First-principles data

At the DFT-r2SCAN level, NiAsS (Pmn21) shows an electron-phonon coupling strength λ of 0.366 and an electronic mean free path at room temperature of 5.905 nm.